| Formula | Space group | System | Method | Remark | Result | observed |
|---|---|---|---|---|---|---|
| B3PAsSb | Cm | - | HSE06 | - | theoretical largest eigenvalue gap in the neighborhood of the Fermi level 1.271 eV; theoretical energy separation between the highest filled and lowest empty states 1.271 eV | - |
| MnSbS2Br | C2/m | chromium substituting for manganese (Cr_{Mn}) (next to 4 Br and 2 S), doped with 16.7% chromium | HSE06 | doubtful | theoretical largest eigenvalue gap in the neighborhood of the Fermi level 1.354 eV | - |
| Ga4Al2P5As | P3m1 | - | HSE06 | - | theoretical largest eigenvalue gap in the neighborhood of the Fermi level 2.041 eV; theoretical energy separation between the highest filled and lowest empty states 2.041 eV | - |
| In3GaPAs3 | P1 | - | r²SCAN | - | theoretical largest eigenvalue gap in the neighborhood of the Fermi level 0.309 eV; theoretical energy separation between the highest filled and lowest empty states 0.309 eV | - |
| Li2SnI4 | P-1 | Ga substituting for Sn, 1 in 5 | HSE06 | doubtful: the cells may differ in a second way, such as a distortion that only some of them made, so their differences needn't come from the stated change | theoretical largest eigenvalue gap in the neighborhood of the Fermi level 2.062 eV; theoretical energy separation between the highest filled and lowest empty states 0.000 eV | - |
| RbTlIn2Cl4 | P2/m | sodium substituting for rubidium (Na_{Rb}), 1 out of 4 | RS-DDH | - | theoretical largest eigenvalue gap in the neighborhood of the Fermi level 3.667 eV; theoretical energy separation between the highest filled and lowest empty states 3.667 eV | - |
| lime (CaO) | - | bismuth substituting for calcium (Bi_{Ca}), 1 out of 16 | HSE06 | - | theoretical largest eigenvalue gap in the neighborhood of the Fermi level 3.905 eV; theoretical energy separation between the highest filled and lowest empty states 0.000 eV; net μ_spin per cell 1 μB; maximum local spin moment 0.328 μB | undoped CaO (Fm-3m): band gap 6.9 eV (direct, optical) |
| Ta2O5 | Cmmm | selenium substituting for oxygen (Se_{O}) (site 3 of 3), doped with 5% selenium | SOGGA | - | theoretical largest eigenvalue gap in the neighborhood of the Fermi level 1.521 eV; theoretical energy separation between the highest filled and lowest empty states 1.521 eV | undoped Ta2O5 (phase not stated): band gap 4.2 eV (300 K) |